Simulation summary

isolated Ta adatom on Cu(100) under 1.5% biaxial tensile strain
functional: transition-state theory on PBEsol with r2SCAN+rVV10's prefactor
remark: not checked against measurements; functionals disagree on its spin; the prefactor is assumed, and may be tenfold off
per-path rate constant for adatom exchange with a surface atom at 25 °C: 2.1e+06 s⁻¹
per-path rate constant for adatom exchange with a surface atom at 100 °C: 3.3e+07 s⁻¹
per-path rate constant for adatom exchange with a surface atom at 250 °C: 8.1e+08 s⁻¹
per-path rate constant for adatom exchange with a surface atom at 400 °C: 4.7e+09 s⁻¹

V/Pt(100) (single adatom)
functional: transition-state theory on r2SCAN+rVV10
remark: this method missed its lab check on barriers; functionals disagree on its spin; the prefactor is assumed, and may be tenfold off
per-path rate constant for adatom exchange with a surface atom at 25 °C: 5.3e+06 s⁻¹
per-path rate constant for adatom exchange with a surface atom at 100 °C: 8.7e+07 s⁻¹
per-path rate constant for adatom exchange with a surface atom at 250 °C: 2.1e+09 s⁻¹
per-path rate constant for adatom exchange with a surface atom at 400 °C: 1.2e+10 s⁻¹